DFT results

According to HSE06, GeSi5TaTi2 [No. 1] has a volume of 14.3 A^3/atom.
According to PBEsol, Cr substituting for S in orthorhombic InS [Pnnm] (1 in 16) has an a of 4.224 Å, a b-axis lattice constant of 10.76 Å, a lattice parameter c of 3.956 Å, a ⟨dNN⟩ (dopant site, 3-fold coordination) of 2.676 Å and a relative change in volume per atom of -2.530 %.
According to r2SCAN, N6OP4 [No. 58] has an a of 6.115 Å, a b-axis lattice constant of 6.859 Å and a lattice parameter c of 6.839 Å.
At the PBEsol level, the neutral Ba vacancy in AsBaBiCu [No. 129] (32-atom cell) shows a D(E) averaged from about 0.4 eV below to about 0.4 eV above EF of 0.553 states/eV per atom.
According to PET-OMat-S (machine-learned potential), a neutral interstitial Ar atom in CuF6NaSr [No. 149] (27-atom cell, from the pure elements) has an E_form of 1.58 eV.
According to Stillinger-Weber (force field), CdHg2S3 [No. 9] has a volume of 25.0 A^3/atom.
According to BLYP, the (101) facet of Co2InNb2 [No. 127] (7.0 Å film) (remark: doubtful: it includes the strain energy of another functional's geometry) has a specific surface energy of 1.49 J/m^2.
At the r2SCAN level, a thin (100)-oriented layer of AlCoNiRu (about 7 Å thick, with Ir for the outermost Al) shows a D(E) averaged from about 0.2 eV below to about 0.2 eV above EF of 0.761 states/eV per atom, a spin polarization near EF of -21.50 % and a largest local magnetic moment (spin contribution) of 2.075 μB.
At the r2SCAN+rVV10 level, a Pt substitutional on In in indium germanate [No. 227] (1 in 8) shows an energy of substitution of 4.59 eV.
According to PBEsol, Ge3Pb5Sc4 [No. 8] has a D(E) averaged from about 0.4 eV below to about 0.4 eV above EF of 0.539 states/eV per atom, an isotropic shear modulus μ (Hill approximation) of 32.30 GPa, a Young's modulus (Voigt–Reuss–Hill average) of 83.68 GPa, a highest Γ-point phonon frequency of the simulation cell of 224.8 cm^-1, a mixing energy relative to ScGe2 and ScPb2 in the Cmcm structure of 83.37 meV/atom and an isotropic Poisson ratio (VRH) of 0.295.
At the PBEsol level, a (001) film of Ra2AuO3 (about 13 Å thick (on the ordered crystal's own axes), with Ba for the outermost Ra) shows a nearest-neighbor distance averaged over all atoms of 2.282 Å, a thickness t measured between outermost atomic centres of 10.75 Å and a substituent–host nearest-neighbor distance in the film of 2.643 Å.
At the HSE06 level, the (11-20) facet of B4CaV [No. 191] (9.1 Å film) (remark: doubtful: it includes the strain energy of another functional's geometry) shows a specific surface energy of 1.97 J/m^2.
At the LDA level, the (100) surface of Sn2Te5 [C2/m] (11.7 Å film) shows an ionisation energy of 4.78 eV.
According to HSE06, Cu3InO6Sc2 [No. 12] has a Debye temperature from elastic wave velocities of 418.7 K.
At the MS0 level, Ga4S2Se3 [No. 12] (remark: doubtful: it includes the strain energy of another functional's geometry) shows a ΔEf of -0.40 eV atom⁻¹.
At the PBEsol level, LuNaPo2 [No. 166] shows a directionally averaged hole effective mass (harmonic mean) of 0.171 m₀, an isotropic shear modulus μ (Hill approximation) of 18.21 GPa, a Young's modulus (Voigt–Reuss–Hill average) of 45.32 GPa, a C11 of 62.26 GPa and a C12 of 16.88 GPa.
According to BLYP, CaMgAu2 [R-3m] has a calculated band gap of 0.00 eV.
According to HSE06, the (001) facet of CuNi2 [No. 15] (6.1 Å film) (remark: doubtful: the cells may be in different spin or electronic states, so their differences needn't come from the stated change) has an electron work function of 4.31 eV.
At the PET-OMat-S (machine-learned potential) level, TaMoW2B2 [Cmmm] shows a B0 of 282 GPa.
According to SOGGA, Pd3InAs [P1] has a D(E) averaged from about 0.4 eV below to about 0.4 eV above EF of 0.392 states/eV per atom.
According to rev-vdW-DF2, the (001) facet of BaCa2Sn [No. 63] (9.0 Å film) has a D(E) averaged from about 0.2 eV below to about 0.2 eV above EF of 1.208 states/eV per atom.
According to HSE06, a Cl substitutional on Br (11-fold site) in hexagonal bromide of Millon's base (1 in 8) has an a of 6.673 Å, a lattice parameter c of 11.26 Å, a ⟨dNN⟩ (dopant site, 11-fold coordination) of 3.550 Å and a relative change in volume per atom of -0.274 %.
At the Stillinger-Weber (force field) level, Cd5S4Se2Zn [No. 25] shows a B0 of 62 GPa.
According to HSE06, an Al substitutional on Ge in Ge4N8SiSn [No. 82] (1 in 8) (remark: doubtful: the run may have ended in a false, metastable or unconverged electronic or spin state) has an energy of substitution of -0.84 eV.
According to HSE06, the (100) surface of Ti4Mo3 [C2/m] (9.5 Å film) has an electron work function of 3.69 eV.
At the r2SCAN level, the (001) facet of CoCu5Pt4 [No. 2] (11.3 Å film) shows an electron work function of 5.04 eV.
At the AM05 level, an Ag substitutional on Pt (site 3 of 5) in CuNi3Pt12 [No. 123] (4.17% Ag) shows a D(E) averaged from about 0.4 eV below to about 0.4 eV above EF of 1.337 states/eV per atom, a spin polarization near EF of -19.33 % and a largest local magnetic moment (spin contribution) of 0.604 μB.
At the rMS-RPBEl level, the (001) facet of GaIrSc [No. 62] (15.0 Å film) shows an electron work function of 4.33 eV.
According to HSE06, the (100) surface of HfWS4 [P21] (11.3 Å film) (remark: doubtful: the gap is so narrow that the bands may be crossed or inverted) has a calculated smallest direct gap of 0.124 eV.
At the HSE06 level, calcium hafnate [No. 63] shows a calculated widest DOS gap near the Fermi level EF of 5.641 eV and a calculated E_LUMO − E_HOMO of 5.641 eV.
According to r2SCAN, BiMnO6Sr2 [No. 12] has a total magnetic moment per atom of 0.34 μ_B/atom.
According to PET-OMat-S+D3(BJ) (machine-learned potential), a neutral Al vacancy (site 3 of 4) in Ga4Al4AsSb7 [P1] (32-atom cell, from the pure elements) has an E_form of 1.97 eV.